Calculated properties

When an In atom (neighbours O at 2.11, 2.11, 2.13, 2.21 and 2.28 Å; nearest metal Ga at 3.08 Å; 5.36 Å from the defect) at an O vacancy (charge +1; the missing O was bonded to 3 Ga; nearest metals Ga at 1.8 Å, Ga at 2.4 Å, Ga at 2.8 Å, Ga at 2.9 Å and Ga at 3.1 Å) in amorphous mixed oxide of indium, gallium and zinc in the atomic proportions 1:4:1 is calculated with LAK on r2SCAN geometries (remark: not checked against measurements; a learned potential made the glass; the isotropic part lacks core polarization; this form is never the stable one in HSE06), the A_iso(¹¹⁵In) is 34.4 MHz, the ¹¹⁵In hyperfine coupling tensor principal component (smallest in magnitude) is 32.5 MHz, the A_mid(¹¹⁵In) (hyperfine principal value of intermediate magnitude) is 32.7 MHz and the principal ¹¹⁵In hyperfine coupling constant of greatest magnitude is 38.2 MHz.
When the aqueous cleavage of the Si-N bond of Si(NH2)3-NHBH2 (a cluster model of SiBN) by HF with H3O⁺ (3 further explicit waters, etchant at 1 mol/L, its parts already together, associative path) is calculated with ωB97M-V/SMD//B3LYP-D4 (remark: this method missed its lab check; probably overstates the barrier, as another protonated group would leave first; ωB97M-V's Si-N barriers are far below those from measured etch rates), the activation free energy at 25 °C (largest rise from the reactants or any earlier minimum) is 118.3 kJ mol⁻¹ and the decadic logarithm of the Eyring–Polanyi rate per bond in s⁻¹ at 25 °C with the pre-formed etchant complex at 1 mol dm⁻³ is -7.9.
When Si–Si backbond cleavage by aqueous HF2⁻ at SiH-Si in the H-terminated Si9 dimer cluster model of Si(100) (adduct-free direct pathway, 1 M etchant, 3 added explicit waters) is calculated with PBE0-D3(BJ)/SMD//B3LYP-D4 (remark: this method missed its lab check; the change with temperature is unreliable; a lower path may exist), the per-bond log10 TST rate (rate in s⁻¹) for 1 M etchant at T = 80 °C is -6.0.
When an isolated neutral Xe–Tl atom pair (spin treatment: unrestricted, state: lowest found) is calculated with scalar-relativistic r2SCAN, the expectation value of the S² operator with the atoms 0.4 Å apart is 3.76, the expectation value of the S² operator with the atoms 0.45 Å apart is 0.75, the expectation value of the S² operator with the atoms 0.5 Å apart is 0.75, the expectation value of the S² operator with the atoms 0.6 Å apart is 3.76, the expectation value of the S² operator with the atoms 0.7 Å apart is 0.75 and the expectation value of the S² operator with the atoms 0.8 Å apart is 8.76.
We ran ωB97M-V//ωB97X-D3(BJ) on the gas-phase dissociation HfCl4(NCMe) → HfCl4 + MeCN (NCMe: acetonitrile) (remark: not checked against measurements) and found that its bond cleavage energy at 0 K is 0.74 eV.
When Lu,Ta co-doped antipolar orthorhombic Pbca Hf0.5Zr0.5O2 with 3.12% Lu and 3.12% Ta on the cation sites (no applied stress, one SQS realization with cell contents Hf15Zr15LuTaO64) is calculated with r2SCAN+rVV10 (remark: not checked against measurements), the calculated energy gap (counting any defect levels) is 4.20 eV.
When non-polar orthorhombic Hf0.5Zr0.5O2 (space group Pbcn) doped with 6.25 cat.% Ti (epitaxially strained to the (001) plane of the polar phase at 0% biaxial strain, in its own lowest-energy orientation, single Hf15Zr15Ti2O64 SQS) is calculated with HSE06 on r2SCAN+rVV10 geometries (remark: not checked against measurements), the offset of the highest occupied level from that of the polar Pca2_1 film, aligned at the anions is -0.33 eV and the ΔE_CBM vs polar Pca21 film (anion alignment) is 0.12 eV.
We ran HISS on oxygen vacancy (V_O) in amorphous indium zinc oxide with In:Zn = 1:1 (remark: a learned potential made the glass; not checked against measurements; some of its traps are shallow in r2SCAN, and may ionise in a larger cell) and found that its std. dev. over samples of the +2/0 transition energy level, most stable site for each charge is 0.12 eV.
When the reaction NH3(g) + CH3* → NH2* + CH4(g) (exchange with a surface group; the molecule's H atom bonds to the surface group's C atom, and the rest of the molecule stays on the surface) at a surface In atom on otherwise H-covered InN(0001) (H on three top atoms in four, a neighbouring In bears H, 1.30 nm² cell) is calculated with transition-state theory on RPBE//r2SCAN+rVV10 (remark: not checked against measurements), the log rate (base 10, s⁻¹ per free site) with the gas at 1 Torr as the initial state, at 400 °C is -1.8, the log rate (base 10, s⁻¹ per free site) with the gas at 1 Torr as the initial state, at 550 °C is -1.1, the log rate (base 10, s⁻¹ per free site) with the gas at 1 Torr as the initial state, at 700 °C is -0.6, the log10 k_ads→TS (k in s⁻¹) at 400 °C is 2.8, the log10 k_ads→TS (k in s⁻¹) at 550 °C is 4.6 and the log10 k_ads→TS (k in s⁻¹) at 700 °C is 5.8.
We ran RPBE//rev-vdW-DF2 on the reaction Mo(C6H6)* → Mo(cyclo[CCHCHCHCHCH])* + H* on Si-terminated Mo3Si(110) (remark: this method puts whole depositions too far uphill) and found that its reaction energy for separately adsorbed reactants and products is 0.80 eV.
When breakdown of COH already adsorbed on Co/Si-terminated CoSi(100) into OH* and adsorbed C is calculated with harmonic transition-state theory on rev-vdW-DF2 (remark: this method missed its lab check on barriers), the log10 of the forward rate constant in s⁻¹ at 200 °C is 2.7, the log10 of the forward rate constant in s⁻¹ at 300 °C is 4.4 and the log10 of the forward rate constant in s⁻¹ at 400 °C is 5.6.
We ran HISS on an N dangling bond (backed by three Ga) near the interface of SiO2 on the polar faces of GaN (0.9 Å into the GaN from interface 2, the N face, (000-1), of GaN against SiO2, total charge 0, reaction: N• + H2 → N-H + H) (remark: one path at one site in one model; a higher saddle may be missing; not checked against measurements) and found that its energy of the transition state with respect to the neutral dangling bond plus free H2 is 1.05 eV.
We ran r2SCAN-D4/SMD//B3LYP-D4 on the breaking of the Si-N bond of the SiN_x model cluster Si(NH2)3-NHSi(NH2)3 by the HF/H3O⁺ pair in water (1 M pre-complexed etchant, +3 explicit H2O, associative route) (remark: this method missed its lab check) and found that its Gibbs energy of the seventh transition state relative to the separated reactants (H transfer, 25 °C) is -131.2 kJ/mol, its Gibbs free energy of intermediate 7 (adduct) relative to the separated reactants at 25 °C is -134.4 kJ mol⁻¹, its Gibbs energy of the eighth transition state relative to the separated reactants (Si-N breaks, 25 °C) is -118.8 kJ/mol and its G_rel of the product complex (25 °C, reference: infinitely separated reactants) is -174.3 kJ mol⁻¹.
We ran DFT-r2SCAN on an O atom (bonded to 1 In and 3 Zn; 3.98 Å from the defect) at an O vacancy (charge +2; the missing O was bonded to 2 In and 2 Zn; nearest metals Zn at 2.2 Å, In at 2.3 Å, In at 2.4 Å, Zn at 2.5 Å and Zn at 3.4 Å) in amorphous InGaZnO4 (remark: such values missed their lab check; a learned potential made the glass) and found that its nuclear quadrupole coupling constant C_Q of ¹⁷O is 3.36 MHz and its quadrupole asymmetry parameter η is 0.63.
We ran rev-vdW-DF2 on CH2CCHC adsorbed on Ni/Si-terminated NiSi(010) (axes b < a < c) and found that its sum of net atomic Bader charges over the adsorbate is -2.16 e, its Δφ on adsorption at 1.16 nm² per adsorbate is -0.37 eV and its highest harmonic vibrational frequency of the adsorbate is 3106 1/cm.
When the fcc Rh(111)/O/fcc Rh(111) junction with 3.6 O atoms per nm² (layers listed bottom to top, parallel close-packed rows, the two electrodes aligned) is calculated with DFT-r2SCAN (remark: this method missed its lab check; an idealized interface; it has moments that may be an artifact), the work of separation at the weakest cut is 3.31 J/m2.